Relaxed structures from a DFT study of C on Al's site next to Ge on Al's site in Al2O3 (R-3c)

They can include metastable forms, forms that only their symmetry keeps from distorting, and reference structures, such as a clean host or a free molecule. Many lattices were held, and may come from another functional. Learned potentials proposed many of the starting structures, and made any amorphous part.

A supercell with the defect (74 Al, 1 C, 1 Ge and 114 O atoms, charge +1, net moment 1 μB), relaxed in HSE06:
190
Lattice="4.7596 10.9917 -4.3321 7.1393 -9.6178 -4.3321 -11.8989 -1.374 -4.3321" pbc="T T T"
Al -0.001 0.005 -11.067
Al 0.002 -2.749 -10.579
Al -2.383 1.386 -10.583
Al 2.384 1.37 -10.589
O -3.115 -5.389 -9.753
O -0.923 -4.128 -9.755
O 1.658 -2.86 -9.755
O -0.73 -1.259 -9.755
O 4.046 -1.255 -9.758
O -3.314 0.007 -9.758
O -0.727 1.271 -9.754
O -3.119 2.877 -9.756
O 1.65 2.853 -9.75
O -3.106 -2.861 -9.747
O 1.459 -0.001 -9.747
O 6.231 0.007 -9.747
O 4.037 1.26 -9.749
O -0.919 4.122 -9.747
O -3.082 5.395 -9.736
Al -4.76 -5.496 -8.907
Al -0.006 -5.504 -8.926
Al -2.38 -1.365 -8.926
Al 2.391 -1.378 -8.926
Al 7.149 -1.37 -8.906
Al 0.003 2.748 -8.907
Al 4.755 2.748 -8.906
Al -4.766 2.751 -8.906
Al -2.345 6.88 -8.888
Al -4.766 -8.239 -8.419
Al -2.373 -4.137 -8.427
Al 2.391 -4.111 -8.427
Al -4.764 0 -8.428
Al -0.014 0.002 -8.427
Al 4.765 0.004 -8.428
Al 9.525 0.013 -8.39
Al -2.369 4.125 -8.419
Al 2.38 4.123 -8.432
Al -4.748 8.232 -8.39
O -3.839 -9.624 -7.591
O -1.649 -8.368 -7.588
O -6.427 -8.338 -7.583
O -4.034 -6.762 -7.582
O 0.74 -6.758 -7.585
O -6.223 -5.492 -7.58
O -1.459 -5.537 -7.628
O 3.304 -5.488 -7.577
O -4.022 -4.239 -7.577
O 0.732 -4.223 -7.59
O 5.494 -4.237 -7.582
O -6.411 -2.645 -7.575
O -1.641 -2.644 -7.59
O 3.147 -2.619 -7.628
O 7.876 -2.637 -7.592
O -3.84 -1.384 -7.586
O 0.913 -1.379 -7.59
O 5.693 -1.368 -7.588
O 10.442 -1.373 -7.574
O -6.418 -0.122 -7.583
O -1.683 -0.09 -7.629
O 3.105 -0.104 -7.585
O 7.872 -0.107 -7.583
O -4.04 1.49 -7.587
O 0.723 1.481 -7.577
O 5.486 1.497 -7.583
O 10.24 1.504 -7.569
O -6.221 2.747 -7.583
O -1.456 2.753 -7.582
O 3.298 2.753 -7.575
O 8.047 2.772 -7.581
O -4.033 4.015 -7.592
O 0.738 4.014 -7.58
O 5.473 4.042 -7.577
O -6.41 5.605 -7.574
O -1.624 5.613 -7.583
O 3.122 5.63 -7.581
O -3.814 6.868 -7.569
O 1.018 6.911 -7.566
O -6.407 8.131 -7.574
O -1.619 8.132 -7.581
O -4.026 9.724 -7.583
Al -7.147 -6.857 -6.74
Al -2.381 -6.882 -6.75
Al 2.391 -6.863 -6.738
Al -4.757 -2.761 -6.738
Al 9.517 -2.754 -6.735
Al 4.772 -2.746 -6.75
Al -7.146 1.365 -6.742
Al -2.386 1.381 -6.75
Al 2.37 1.378 -6.738
Al 7.138 1.384 -6.741
Al -4.752 5.495 -6.735
Al 0.017 5.496 -6.74
Al 4.722 5.472 -6.691
Al -2.367 9.614 -6.742
Ge 0.002 -2.749 -6.573
Al 2.377 -9.604 -6.254
Al -4.748 -5.503 -6.254
Al -0.002 -5.541 -6.287
Al 4.761 -5.485 -6.254
Al -7.123 -1.379 -6.254
Al 2.422 -1.356 -6.287
Al 7.142 -1.371 -6.256
Al -2.415 -1.349 -6.287
Al -9.526 2.736 -6.251
Al -4.762 2.746 -6.256
Al -0.008 2.741 -6.254
Al 4.75 2.736 -6.254
Al -2.365 6.867 -6.251
Al 2.364 6.826 -6.203
Al 7.187 6.875 -6.203
O -0.759 -4.09 -5.544
O 1.543 -2.737 -5.543
O -0.78 -1.42 -5.544
O 4.027 -9.715 -5.405
O 1.646 -8.113 -5.415
O 6.39 -8.117 -5.404
O -0.927 -6.887 -5.421
O 3.825 -6.845 -5.404
O -3.097 -5.614 -5.414
O 1.628 -5.575 -5.391
O 6.411 -5.608 -5.415
O -5.457 -4.011 -5.404
O 4.032 -4 -5.414
O -8.044 -2.752 -5.405
O -3.259 -2.743 -5.391
O 6.224 -2.748 -5.418
O -10.255 -1.513 -5.429
O -5.467 -1.491 -5.415
O 4.049 -1.484 -5.421
O -7.866 0.096 -5.416
O -3.118 0.124 -5.422
O 1.636 0.072 -5.391
O 6.411 0.115 -5.417
O -10.449 1.353 -5.424
O -5.683 1.37 -5.417
O -0.93 1.367 -5.414
O 3.825 1.359 -5.414
O -7.866 2.619 -5.426
O -3.111 2.64 -5.418
O 1.638 2.61 -5.404
O 6.399 2.642 -5.416
O -5.487 4.233 -5.415
O -0.727 4.231 -5.415
O 4.021 4.22 -5.405
O -3.293 5.49 -5.421
O 1.457 5.467 -5.404
O 6.2 5.515 -5.429
O 4.001 6.734 -5.366
O -0.705 6.759 -5.424
O 6.448 8.339 -5.366
O 1.68 8.361 -5.429
O 3.835 9.656 -5.367
Al 4.735 -8.222 -4.556
Al -2.292 -4.131 -4.622
Al 2.345 -4.044 -4.622
Al -0.049 -0.072 -4.622
Al -9.517 -0.01 -4.574
Al -4.754 0.004 -4.574
Al 4.763 -0.006 -4.574
Al -2.378 4.119 -4.575
Al 2.375 4.087 -4.556
Al 4.761 8.243 -4.552
Al 2.358 -6.837 -4.091
Al 4.76 -2.751 -4.1
Al -4.717 -2.745 -4.091
Al 2.364 1.336 -4.091
Al -7.136 1.367 -4.096
Al -2.376 1.373 -4.1
Al 0.001 5.485 -4.087
Al 4.747 5.492 -4.058
O -6.203 -0.004 -3.251
O 3.027 -5.325 -3.234
O 0.731 -3.91 -3.197
O 3.084 -2.862 -3.248
O -1.369 -2.8 -3.197
O 0.643 -1.537 -3.196
O -3.993 -1.264 -3.245
O -1.442 -0.023 -3.249
O 3.284 -0.032 -3.245
O 0.72 1.159 -3.234
O -4.021 1.264 -3.243
O -1.65 2.85 -3.248
O 3.097 2.832 -3.249
O 0.917 4.096 -3.25
O 3.098 5.365 -3.237
C 0.002 -2.749 -2.973
Al 2.42 -1.397 -2.359
Al -2.378 -1.33 -2.359
Al -0.005 2.733 -2.408
Al -0.026 0.036 -1.871
